Computed values

Crystal, Case, Method, Remark, Nuclear quadrupole interaction constant C_Q(¹¹⁵In) [MHz], Asymmetry η_Q of the quadrupole coupling tensor
amorphous InGaZnO4 (cooled at 270 K/ps), "In atom (bonded to 6 O; to 5 O without the defect; 3.51 Å from the defect) at interstitial H (charge -1; as a hydroxyl; nearest metals Zn at 2.2 Å, Zn at 2.3 Å, In at 2.5 Å, In at 2.6 Å and In at 2.7 Å)", DFT (r2SCAN), "such values missed their lab check, which had only other elements; a learned potential made the glass; metals trap two of the electrons, and in HSE06 such forms are almost never as stable as charge +1; includes a lasting rearrangement of the glass", 162, 0.63